Computed values

| crystal | space group | functional | remark | mixing enthalpy with respect to P-43m Ag3SO4F and P-43m Li3SO4F [meV per atom] |
|---|---|---|---|---|
| tetragonal Ag2LiSO4F | P-42m, tetragonal | TPSS | doubtful: the cell and its end members may not have kept one structure | 16.14 |